DFT results

HSE06 on r2SCAN geometries gives a Ga atom (bonded to 4 O; 3.11 Å from the defect) at interstitial H (charge -1; as a hydroxyl; nearest metals Zn at 2.4 Å, Ga at 2.5 Å, Ga at 2.7 Å, Zn at 2.9 Å and Zn at 2.9 Å) in InGaZnO$_4$ with an amorphous structure (remark: such values missed their lab check; a learned potential made the glass; it may ionize in a larger cell; metals trap two of the electrons, and in HSE06 such forms are almost never as stable as charge +1) a C_Q(⁷¹Ga) of 40.9 MHz. ωB97M-V//r2SCAN+rVV10 with a CCSD(T) cluster correction gives the etch step (*Si)2(*SiH)SiH + CF2(g) → (*Si)(*SiH)SiH-CF2-*Si (CF2 inserting into the Si-Si back bond) on Si(100)-(2×1), with one H on each dimer atom (1.18 nm² cell) (remark: r2SCAN+rVV10 missed its lab check on barriers) a reaction barrier with respect to the adsorbed reactant of 0.69 eV, an E$_{TS}$ − E$_{separated}$ reactants of 0.49 eV, an E$_b$,rev of 2.05 eV and an overall barrier (largest rise from any state to a later one) of 0.69 eV. r²SCAN predicts that BaNi$_2$Al$_9$ (P6/mmm, no. 191) (geometry optimized at the r²SCAN level) has a G/A (ballistic) across (0001) of 0.432 ×10¹⁵ S/m², a G/A (ballistic) across (10-10) of 0.379 ×10¹⁵ S/m², a G/A (ballistic) across (11-20) of 0.380 ×10¹⁵ S/m² and a G/A (ballistic) across (10-11) of 0.425 ×10¹⁵ S/m². DD-r2SCAN predicts that a chlorine–vacancy defect pair (Cl$_{\mathrm{C}}$–V$_{\mathrm{C}}$) in 4H-SiC (on two quasi-cubic C lattice sites, total spin moment 0 μB in the +3 charge state and 1 μB in the +2 charge state, a metastable rather than ground state in the +3 charge state) (remark: such barriers missed their lab check, and real ones can be far lower) has a Marcus barrier for conduction-band electron capture by the +3 charge state of 1.39 eV, a classical hole-capture energy barrier from the crossing of the configuration-coordinate curves, initial charge +2 of 0.13 eV and a Marcus-theory energy barrier to hole capture, initial charge +2 of 0.08 eV. PBEsol on r2SCAN+rVV10 geometries gives a substrate-free ZrO$_2$ film with a thickness of 5 cation layers, cut parallel to the (111) plane of the polar Pca21 crystal (bulk P along [001], H$_2$O surface density of 2 per 46 Å² on each of the two faces) (remark: not checked against measurements) an energy of the parent bulk crystal relative to the bulk monoclinic (P21/c) phase of 52.3 meV per cation. RPBE + dilute-defect thermodynamics gives ZrSi (Cmcm, no. 63) (Si excess of 0.2 at.%) (remark: the same calculation in r2SCAN missed its lab check on diffusion in compounds; a lower path may exist) a c-axis effective activation energy for diffusion mediated by Zr vacancies at 300 °C, E$_f$ + E$_m$ of 3.83 eV, an apparent c-axis diffusion activation energy at 300 °C, Si antisite–vacancy complex mechanism, formation plus migration of 3.06 eV and an effective activation energy of Zr interstitial diffusion along the c axis at 300 °C (formation + migration) of 10.42 eV. r²SCAN gives the (111) CTB in ZnTe (F-43m, no. 216) (rotation twin, 3% tensile strain normal to the plane, including the work done against that constant stress, repeat distance 36 Å) (remark: not checked against measurements; a shift away from the gap comes only from the repetition) a calculated narrowing of the energy gap E$_g$ of 0.000 eV, a ΔE$_v$ relative to the perfect crystal of 0.004 eV and a CBM shift relative to the perfect crystal of 0.004 eV. r2SCAN on r2SCAN+rVV10 geometries predicts that a Si atom (in C3H9Si; bonded to 3 C, and to O of the surface) of the adsorbed product of the step O-H* + SiMe3(NMe2) → O-SiMe3* + HNMe2 on α-quartz SiO$_2$(0001) with a geminal silanol density of 9.7 nm⁻² (θ = 0.70 nm⁻²) (remark: the product may have lower forms) has a ground-state q$_{Bader}$(Si) of 2.90 e, a final-state partial charge on Si from Bader analysis, including the charge of the core hole of 2.17 e and a ΔN$_{Bader}$ of the adsorbate (core-hole state minus ground state, overestimates charge transfer) of 0.20. ωB97M-V//ωB97X-D3(BJ) predicts that gas-phase ZnO homolysis to Zn and O (remark: not checked against measurements; spin-contaminated; the neutral has a lower form) has a bond dissociation energy at 0 K of 1.11 eV. transition-state theory with Eckart tunneling on PW6B95-D3(BJ)//ωB97X-D3(BJ) gives the gas-phase abstraction Ir(MeCp)(cod) + CH3 → Ir(cyclo[CH2CH2CHCHCH2CHCHCH])(MeCp) + CH4 (cod: 1,5-cyclooctadiene) (remark: not checked against measurements) a log10 k at 100 °C (high-pressure limit, k in cm³ molecule⁻¹ s⁻¹) of -16.2, a log10 k at 200 °C (high-pressure limit, k in cm³ molecule⁻¹ s⁻¹) of -15.7, a log10 k at 300 °C (high-pressure limit, k in cm³ molecule⁻¹ s⁻¹) of -15.3 and a log10 k at 400 °C (high-pressure limit, k in cm³ molecule⁻¹ s⁻¹) of -14.9. ωB97M-V//ωB97X-D3(BJ) predicts that the gas-phase dissociative electron attachment e⁻ + TiF2Cl2 → TiFCl2⁻ + F (remark: not checked against measurements; unsure, as CCSD(T) disagrees) has a reaction threshold energy from thermochemistry at 0 K of 3.49 eV. rev-vdW-DF2 on r2SCAN+rVV10 geometries predicts that the reaction Si-O + H2O → Si-OH + H-O of one molecule with one Si-O bond in amorphous-phase HfSiO$_4$ (representative scissile bond of 1.62 Å, attacked Si center 4-fold coordinated by O, departing O 2-fold by Si with a bond angle of 133°) (remark: the same calculation in r2SCAN+rVV10 missed its lab check on reaction energies; a learned potential made the glass; other bonds change too; the search is unsure in glasses with a metal) has a reaction energy relative to the gas-phase molecule and the pristine glass (negative = exothermic) of 0.40 eV. r²SCAN predicts that a carbon–vacancy defect pair (C$_{\mathrm{O}}$–V$_{\mathrm{O}}$) in beta-Ga$_2$O$_3$ (in the lowest-energy configuration along its migration path) (remark: a rival form or path lies close; not checked against measurements) has a lowest eigenvalue of the elastic dipole tensor in charge state 0 (positive for lattice expansion) of 9.8 eV, a second-largest principal component of the elastic dipole tensor for charge state 0 (positive if the defect expands the lattice) of 9.8 eV and a largest principal value of the elastic dipole tensor in charge state 0 (positive for lattice expansion) of 13.2 eV. r2SCAN + defect scattering theory predicts that substitutional copper on the aluminum site in Al$_3$Nb (I4/mmm, no. 139) (Al(4d) site in the D0_22 phase) (remark: not checked against measurements; only the initial slope, as a whole at.% may add far less) has a Tr(Δρ$_0$)/(3c) (c → 0) of 80.6 μΩ cm per at.%, an a-axis residual resistivity per atomic percent in the dilute limit of 41.0 μΩ cm per at.% and an out-of-plane (c-axis) residual resistivity per at.%, dilute limit of 160 μΩ cm per at.%. RPBE ΔSCF on r2SCAN+rVV10 geometries predicts that a C atom (bonded to 2 H and 2 C; one of 2 alike) of intact adsorbed tricarbonyl(1,3-cyclohexadiene)ruthenium on clean Ru(0001) surface (θ = 0.99 nm⁻²) (remark: not checked against measurements; at best metastable, as a reacted form is lower; a charge-transfer final state, so the main line may lie higher) has a core-level C 1s binding-energy shift (relative to C bonded to 2 H and 2 C in gaseous Ru(chd)(CO)3, after adding the adsorbate-free surface's work function) of -0.91 eV. RPBE//r2SCAN+rVV10 gives the reaction OH(surface) + HCl(g) → Cl(surface) + H2O(g) on Si0.5Ge0.5(100), with OH on each dimer's Si and H on its Ge, on alternate sides of the row, after replacing 0.8 OH per nm² by Cl (1.23 nm² supercell) (remark: r2SCAN+rVV10 missed its lab check on metals; one random arrangement of the alloy) an integral reaction energy at this coverage, averaged from zero coverage of -0.25 eV. r²SCAN gives V_O near the a-HfO$_2$/a-InGaZnO$_4$ interface (0.5 Å into the amorphous InGaZnO4 from interface 2, total charge +2, reaction: H in the O vacancy + H on a nearby anion → the vacancy + H2) (remark: one path at one site in one model; the reactants have a lower arrangement; only H's modes are counted; not checked against measurements) a ΔE$_{ZPE}$‡ (forward, H) of -0.089 eV, a change in forward barrier height due to zero-point energy, deuterated of -0.063 eV, a ΔZPE of the reverse barrier with hydrogen of -0.042 eV, a ΔZPE of the reverse barrier with deuterium of -0.030 eV, a ΔE$_{ZPE}$ (reaction, H) of -0.047 eV and a zero-point energy contribution to ΔE of reaction, with deuterium of -0.033 eV. r²SCAN predicts that the 11 non-hydroxyl O atoms (those within 4 Å of the defect) at interstitial H (charge -1; as a hydroxyl; nearest metals Zn at 2.4 Å, Zn at 2.5 Å, In at 2.5 Å, In at 2.9 Å and In at 3.3 Å) in non-crystalline In–Ga–Zn oxide with [In]:[Ga]:[Zn] = 5:1:3 (remark: not checked against measurements; a learned potential made the glass; it may ionize in a larger cell; metals trap two of the electrons, and in HSE06 such forms are almost never as stable as charge +1; includes a lasting rearrangement of the glass; without the cell's charged background, about 0.2 eV higher per unit of positive charge) has a site-averaged initial-state O 1s CLBE shift relative to the same sites without the defect of -0.09 eV. DLPNO-CCSD(T)/CBS//B3LYP-D4 plus ωB97M-V/SMD solvation gives the aqueous cleavage of the Si-H bond of Si(SiH3)3-H (a cluster model of silicon) by HF with HCl (direct reaction with 1 M pre-associated etchant without forming an adduct, 3 extra explicit solvent waters) (remark: this method missed its lab check) a G(reactant complex) − G(separated reactants) at 25 °C of 32.1 kJ/mol, a G(TS) − ΣG(isolated reactants) at 25 °C for Si–F formation and Si–H scission with transfer of 2 H of 102.8 kJ/mol and a relative free energy of the product complex (PC) at 25 °C, with the sum of the isolated reactants set to zero of -37.4 kJ/mol. GGA-PBEsol gives the Si vacancy on Si-terminated CrB-type YSi(110) (ideal cut, lowest-energy termination) (remark: not checked against measurements; uses lower magnetic states in which it wasn't relaxed; this ideal face wouldn't be stable in equilibrium) a ΔE$_f$^eff vs. stoichiometric bulk at 300 °C of 0.42 eV. r²SCAN predicts that Mg on Hf's site next to Si on Hf's site in monoclinic HfO2 (P21/c) (charge -2, C1 symmetry, local vibrational mode: the highest of 2, mainly a stretch of O-Si) (remark: its lab check passed, but had no case like this) has a ²⁸Si→³⁰Si isotope shift of the harmonic frequency for the defect's Si atom of -10.6 cm⁻¹ and a ¹⁶O → ¹⁸O isotope shift of the harmonic frequency for an O atom 1.64 Å from the defect Si atom of -18.6 cm⁻¹. r²SCAN gives an O atom (bonded to 4 Zn at 1.92 to 2.20 Å) in amorphous gallium-zinc oxide (1:5 Ga:Zn) (no defects, quench #2) (remark: such values missed their lab check; a learned potential made the glass) a ¹⁷O quadrupole coupling constant (C_Q) of -2.67 MHz and an EFG asymmetry parameter η of 0.21. rev-vdW-DF2 predicts that an adlayer of Cp on Si-terminated tetragonal MoSi2(112) (supercell area of 1.24 nm²) (remark: the surface itself rearranges; a forced packing, past saturation) has a work function at a coverage of 5.6 per nm² of 4.31 eV and a mean Bader charge per adsorbate at 5.6 per nm² of -0.72 e. ωB97M-V//ωB97X-D3(BJ) predicts that the gas-phase TaCl$_5$ + Zn(C$_2$H$_5$)$_2$ ligand-exchange product complex before dissociation into Ta(C$_2$H$_5$)Cl$_4$ and Zn(C$_2$H$_5$)Cl (multiplicity: singlet) (remark: not checked against measurements) has a H(298 K) − ΣH(free reactants, 298 K) of -109.0 kJ/mol.